DFT results

SbH$_{2}$Cl$_{6}$ (C2/c, monoclinic); r2SCAN+rVV10; quadrupole coupling size (H) 0.161 MHz; highest NQR line (H) 0.121 MHz
LaPt$_{2}$Au$_{10}$ (Fmmm, orthorhombic); r2SCAN; field gradient Vzz (La) -4.10 ×10²¹ V/m²; field gradient's asymmetry (La) 0.51; quadrupole coupling size (La) 20.4 MHz; highest NQR line (La) 4.26 MHz
CePt (Cmcm); r2SCAN; energy of formation -1.21 eV/atom; vs expt.: formation enthalpy -207.6 kJ/mol (298 K, high temperature calorimetry)
Ba2BiRuO6 (P63/mmc); r2SCAN; electrons per atom (filled shells, Ru 4d) 5.6; band centre from the valence band top (filled shells, Ru 4d) -5.36 eV; electrons per atom (filled shells, O 2p) 5.0; band centre from the valence band top (filled shells, O 2p) -3.78 eV
Sr$_{3}$CrNb$_{2}$O$_{9}$ (P$\bar{3}$m1, trigonal); r2SCAN+U; elastic constant (C11) 311 GPa; elastic constant (C12) 110 GPa; elastic constant (C13) 123 GPa; elastic constant (C33) 300 GPa; elastic constant (C44) 114 GPa; elastic constant (C14) -17.9 GPa
Pr$_{2}$(C$_{2}$O$_{4}$)$_{3}$·6H$_{2}$O (P2$_{1}$/c, monoclinic); HSE06 (remark: 4f levels left out); calculated band gap 5.26 eV
Y$_{6}$CTe$_{3}$S$_{2}$ (C2/m, monoclinic); r2SCAN; energy of formation -1.68 eV/atom
Ag$_{3}$BiTe$_{3}$ (R$\bar{3}$, rhombohedral); r2SCAN+rVV10; distance to the next valence band 0.03 eV
La$_{2}$Ni$_{4}$Al$_{3}$ (Cmce, orthorhombic); r2SCAN; volume 16.9 Å³/atom
Lu3SnC (Pm-3m); r2SCAN; electrons per atom (filled shells, Lu 5d) 2.1; electrons per atom (filled shells, Lu 4f) 14; band centre from the Fermi level (filled shells, Lu 4f) -5.24 eV; electrons per atom (filled shells, Sn 5s) 1.2; band centre from the Fermi level (filled shells, Sn 5s) -8.28 eV; electrons per atom (filled shells, Sn 5p) 3.1
MoNi$_{4}$Rh (F$\bar{4}$3m, cubic); r2SCAN; field gradient Vzz (Mo) 0.00 ×10²¹ V/m²; field gradient Vzz (Ni) -1.19 ×10²¹ V/m²; field gradient's asymmetry (Ni) 0.00; quadrupole coupling size (Ni) 4.64 MHz; highest NQR line (Ni) 2.32 MHz; field gradient Vzz (Rh) 0.00 ×10²¹ V/m²
Rb$_{2}$K$_{3}$AgBr$_{6}$ (C2/m, monoclinic); r2SCAN+rVV10; electron density of states mass 0.41 m_e; effective density of conduction states at 300 K 6.6e+18 per cm³; distance to the next conduction band 2.31 eV; hole mass 15 m_e; hole density of states mass 13 m_e; effective density of valence states at 300 K 1.1e+21 per cm³
RbTlSiS3 (C2/m); r2SCAN+rVV10; volume 27.7 Å³/atom
Nb$_{3}$MnFe$_{8}$ (R3m, rhombohedral); r2SCAN; elastic constant (C11) 305 GPa; elastic constant (C12) 111 GPa; elastic constant (C13) 98.1 GPa; elastic constant (C33) 313 GPa; elastic constant (C44) 96.1 GPa; elastic constant (C14) -13.4 GPa
PdHfF6 (P-31c); r2SCAN; gap slope with pressure -5.3 meV/GPa; calculated gap slope with log volume 0.17 eV; calculated least direct gap slope with log volume 0.22 eV; log moment slope with log volume -0.03; hydrostatic bulk modulus 31.6 GPa
MgS (P63/m); r2SCAN+rVV10; quadrupole coupling size (S) 2.09 MHz; highest NQR line (S) 1.08 MHz
Mg$_{3}$VO$_{4}$ (Cmmm, orthorhombic); HSE06; calculated band gap 3.18 eV
LaZnFeSnO$_{6}$ (Pc, monoclinic); r2SCAN+U; volume 12.3 Å³/atom
TbRhGe (Pnma); r2SCAN (remark: metallic, and in good metals electrons carry most of the heat); bulk over shear modulus 2.22; longitudinal sound speed 4.54 km/s; transverse sound speed 2.41 km/s; mean sound speed 2.69 km/s; Debye temperature 302 K; minimum lattice thermal conductivity 0.74 W/(m K)
PdP2S6 (C2); r2SCAN+rVV10; mean Bader basin volume (Pd) 14.5 Å³; mean Bader basin volume (P) 10.7 Å³; mean Bader basin volume (S) 25.3 Å³
Li9V5Si2O16 (P-1); r2SCAN+U; electrons per atom (filled shells, V 3d) 3.2; band centre from the valence band top (filled shells, V 3d) -2.50 eV; electrons per atom (filled shells, Si 3p) 0.8; band centre from the valence band top (filled shells, Si 3p) -6.49 eV; electrons per atom (filled shells, O 2p) 5.1; band centre from the valence band top (filled shells, O 2p) -4.40 eV
Cs$_{2}$SrEuBi$_{2}$ (P$\bar{4}$m2, tetragonal); r2SCAN+rVV10 shifted to the HSE06 gap; refractive index at 589 nm (across c) 2.85; refractive index at 589 nm (along c) 2.73
Sr$_{2}$LaF$_{7}$ (P3m1, trigonal); r2SCAN; bulk over shear modulus 2.95; longitudinal sound speed 5.06 km/s; transverse sound speed 2.45 km/s; mean sound speed 2.75 km/s; Debye temperature 333 K; minimum lattice thermal conductivity 0.92 W/(m K)
BaRu2Ge2 (I4/mmm); r2SCAN; colour CIELAB (L*) 69; colour CIELAB (a*) -1; colour CIELAB (b*) 1; colour CIELAB (C*) 1